transition-state theory on r2SCAN+rVV10 gives the reaction O-[C6H11]* + HfCl4 → O-HfCl3* + [C6H11]Cl at a full inhibitor layer of 3-hexyne (bound by hexyne + H* → C6H11*; 3.1 per nm²) on TiN(111) with a full monolayer of O at the next-layer N lattice sites and 1/3 ML H bonded to O (1.62 nm² cell, gas at 10 Pa) (remark: not checked against measurements; from a constrained structure, not a true saddle; with estimated vibrations) a log10 of the prefactor of the reaction from the adsorbed state in s⁻¹ at 250 °C of 10.9 and a log k (base 10, k in s⁻¹) for the surface reaction from the adsorbed state at 250 °C of -30.0. transition-state theory on r2SCAN+rVV10 gives the reaction Hf(NMe2)4 → C8H23HfN4* + H* (by C-H scission; Hf(NMe2)4 = tetrakis(dimethylamido)hafnium) at a full inhibitor layer of butyltrihydroxysilane (bound by Si(nBu)(OH)3 → SiC4H11O3* + ½ H2; 5.4 per nm²) on bare W(110) surface (1.48 nm² cell, gas at 10 Pa) (remark: not checked against measurements; from a constrained structure, not a true saddle; includes a rearrangement of the surface; other bonds change too; the inhibitors move aside, over an unknown barrier; with estimated vibrations) a log10 of the prefactor of the reaction from the adsorbed state in s⁻¹ at 250 °C of 8.5 and a log k (base 10, k in s⁻¹) for the surface reaction from the adsorbed state at 250 °C of -69.6. transition-state theory on r2SCAN+rVV10 predicts that the reaction [C3H2N2]H* + Ru(EtCp)2 → [C3H2N2]Ru(EtCp)* + EtCpH (Ru(EtCp)2 = bis(ethylcyclopentadienyl)ruthenium) at a full inhibitor layer of imidazole (bound by imidazole → C3H3N2* + ½ H2; 6.1 per nm²) on bare Cu(111) (1.48 nm² cell, gas at 10 Pa) (remark: not checked against measurements; from a constrained structure, not a true saddle; with estimated vibrations) has a log10 of the prefactor of the reaction from the adsorbed state in s⁻¹ at 250 °C of 13.9 and a log k (base 10, k in s⁻¹) for the surface reaction from the adsorbed state at 250 °C of -35.9. transition-state theory on r2SCAN+rVV10 gives the reaction O-H* + HfCpCl3 → O-Hf(C5H5)Cl2* + HCl (HfCpCl3 = trichloro(cyclopentadienyl)hafnium) at a full inhibitor layer of aniline (bound by aniline + OH* → C6H6N* + H2O; 4.2 per nm²) on OH-terminated amorphous HfO2 (6.7 OH nm⁻²) (1.19 nm² cell, gas at 10 Pa) (remark: not checked against measurements; a higher saddle may lie on the way; from a constrained structure, not a true saddle; one patch of a glass that a learned potential made; the products lie above the transition state; with estimated vibrations) a log10 of the prefactor of the reaction from the adsorbed state in s⁻¹ at 250 °C of 11.1 and a log k (base 10, k in s⁻¹) for the surface reaction from the adsorbed state at 250 °C of -12.6. transition-state theory on r2SCAN+rVV10 gives the reaction [C4H10O3Si]* + Ru(tmm)(CO)3 → [C4H10O3Si]Ru(tmm)(CO)2* + CO (Ru(tmm)(CO)3 = tricarbonyl(trimethylenemethane)ruthenium) at a full inhibitor layer of butyltrihydroxysilane (bound by Si(nBu)(OH)3 → SiC4H11O3* + ½ H2; 5.1 per nm²), less one molecule per cell, on bare Ru(0001) surface (1.57 nm² cell, gas at 10 Pa) (remark: not checked against measurements; the reference layer relaxed to a lower form; with estimated vibrations) a log10 of the prefactor of the reaction from the adsorbed state in s⁻¹ at 250 °C of 12.5 and a log k (base 10, k in s⁻¹) for the surface reaction from the adsorbed state at 250 °C of -6.6. transition-state theory on r2SCAN+rVV10 gives the reaction O-[C3H9Si]* + MoCl5 → O-MoCl4* + [C3H9Si]Cl at a full inhibitor layer of (dimethylamino)trimethylsilane (bound by SiMe3(NMe2) + H* → SiC3H9* + C2H7N; 2.5 per nm²) on α-cristobalite SiO2(101) with 4.9 single silanols per nm² (1.63 nm² cell, gas at 10 Pa) (remark: not checked against measurements; a higher saddle may lie on the way; with estimated vibrations) a log10 of the prefactor of the reaction from the adsorbed state in s⁻¹ at 400 °C of 10.7 and a log k (base 10, k in s⁻¹) for the surface reaction from the adsorbed state at 400 °C of -11.7. transition-state theory on r2SCAN+rVV10 gives the reaction MoO2Cl2 → MoO2Cl* + Cl* at a full inhibitor layer of (dimethylamino)dimethyl(octyl)silane (bound by SiMe2(nOct)(NMe2) → SiC12H28N* + ½ H2; 2.6 per nm²), less one molecule per cell, on bare Mo(110) surface (1.54 nm² cell, gas at 10 Pa) (remark: not checked against measurements; from a constrained structure, not a true saddle; the adsorbed precursor is ionized, so this holds only at about one per cell; the top may be a constrained point on the way into the layer; with estimated vibrations) a log10 of the prefactor of the reaction from the adsorbed state in s⁻¹ at 400 °C of 11.8.